Calculated properties

At the DFT (PBEsol) level, a (001) slab of NbVMo3 (Cmcm, No. 63) (4.4 Å thin film) shows a workfunction of 4.54 eV.
According to rVV10, a (001) slab of CrAl12 (Im-3, No. 204) (3.7 Å thin film) has a workfunction of 4.12 eV.
At the DFT (PBEsol) level, a (010) slab of TiCo2NiSi2 (P2_1/m, No. 11) (5.4 Å thin film) shows a workfunction of 4.77 eV.
At the r2SCAN+rVV10 level, the (11-20) surface of Ni3GeSi (P-6m2) (11.4 Å film) shows a workfunction of 5.01 eV.
At the HSE06 hybrid DFT level, a (100) slab of TiNi3Al4 (I4/mmm, No. 139) (3.9 Å thin film) shows a workfunction of 4.20 eV.
At the r2SCAN+rVV10 level, a (110) slab of MnAu2Zn (Fm-3m, No. 225) (6.6 Å thin film) shows a workfunction of 4.61 eV.
According to rVV10, a sheet of TiSn2TaS8 (P2/m) (3 layers) (remark: doubtful: the cells may differ in a second way, such as a distortion that only some of them made, so their differences needn't come from the stated change) has a workfunction of 6.00 eV.
According to HSE06 hybrid DFT, a (110) slab of V3Ag2 (I4/mmm, No. 139) (8.5 Å thin film) has a workfunction of 4.22 eV.
According to r2SCAN+rVV10, a (001) slab of Nb3Al2C (P4_132, No. 213) (7.1 Å thin film) has a workfunction of 3.98 eV.
According to DFT (PBEsol), a thin (010)-oriented layer of La3RuSn (with a thickness of about 7 Å, orientation given in the ordered crystal's own axes) has a workfunction of 2.32 eV.
According to MS-B86bl, a sheet of Ag2TcBr6 (R-3) (2 layers) has a workfunction of 5.75 eV.
At the r2SCAN meta-GGA level, a (11-20) slab of pilsenite (Bi4Te3) (R-3m, No. 166) (4.5 Å thin film) shows a workfunction of 3.93 eV.
According to HSE06 hybrid DFT, a (010) slab of Nb4Ru5Co (C2/m, No. 12) (8.4 Å thin film) has a workfunction of 4.57 eV.
At the r2SCAN+rVV10 level, a (001) slab of Ni3Bi2Te2 (C2/m, No. 12) (11.5 Å thin film) shows a workfunction of 4.41 eV.
According to r2SCAN meta-GGA, a (100) slab of ordered SnAs0.8P0.2 (I4/mmm, No. 139) (8.0 Å thin film) has a workfunction of 4.95 eV.
At the DFT (PBEsol) level, a (001) slab of PtCu2 (I4_1/amd, No. 141) (11.1 Å thin film) shows a workfunction of 5.38 eV.
At the r2SCAN+rVV10+SOC level, a (0001) slab of Pt2AuSn4 (R-3m, No. 166) (9.2 Å thin film) shows a workfunction of 4.13 eV.
According to DFT (PBEsol), a (001) slab of SrIr4Ga2Ge4 (I-42m, No. 121) (8.9 Å thin film) has a workfunction of 4.85 eV.
At the r2SCAN+rVV10 level, a (100) slab of CaRh2Ge2 (I4/mmm, No. 139) (8.2 Å thin film) shows a workfunction of 4.22 eV.
At the DFT (PBEsol) level, the (111) surface of alpha′-Ag3In (Pm-3m) (4.8 Å film) shows a workfunction of 4.44 eV.
At the SG4 level, a (110) slab of Sc3Rh2Al (P4/mmm, No. 123) (9.1 Å thin film) shows a workfunction of 3.88 eV.
At the r2SCAN+rVV10 level, a (100) slab of Sc2MnRh3 (Cmmm, No. 65) (8.7 Å thin film) shows a workfunction of 4.21 eV.
According to DFT (PBEsol), a (100) slab of SrNi2Si2N (I4/mmm, No. 139) (9.5 Å thin film) has a workfunction of 3.62 eV.
According to r2SCAN meta-GGA, the (100) surface of Ta2Al3 (Fdd2) (6.8 Å film) has a workfunction of 4.20 eV.